{"formula": "Cs2ScF5", "sg": "P4/mmm, No. 123", "xc": "DFT-r2SCAN", "E_f [eV per atom]": -3.68}
{"formula": "Ba3Er2O6", "sg": "C2/m, No. 12", "xc": "DFT-r2SCAN", "E_f [eV per atom]": -3.27}
{"formula": "W2Ru4GaSb", "sg": "P4/mmm", "xc": "DFT-r2SCAN", "E_f [eV per atom]": 0.02}
{"formula": "HoSnBi", "sg": "Cmcm, No. 63", "xc": "r2SCAN+rVV10", "E_f [eV per atom]": -0.66}
{"formula": "BaCuSn3", "sg": "I4mm, No. 107", "xc": "DFT-r2SCAN", "E_f [eV per atom]": -0.42}
{"formula": "Lu2O2Se", "sg": "P-3m1, No. 164", "xc": "rev-vdW-DF2", "E_f [eV per atom]": -3.17}
{"formula": "Sr3Pt17Au5", "sg": "C2/m, No. 12", "xc": "DFT-r2SCAN", "E_f [eV per atom]": -0.39}
{"formula": "Mn9Be5Si13", "sg": "I4mm, No. 107", "xc": "DFT-r2SCAN", "E_f [eV per atom]": -0.27}
{"formula": "AgNiF3", "sg": "Cmcm, No. 63", "xc": "DFT-r2SCAN", "E_f [eV per atom]": -1.83}
{"formula": "BaFe(CN)3", "sg": "P6_3/m, No. 176", "xc": "r2SCAN+rVV10", "E_f [eV per atom]": -0.34}
{"formula": "KAgHgSe2", "sg": "Cmc2_1, No. 36", "xc": "r2SCAN+rVV10", "E_f [eV per atom]": -0.60}
{"formula": "RbK2HgF5", "sg": "C2/c, No. 15", "xc": "r2SCAN+rVV10", "E_f [eV per atom]": -2.49}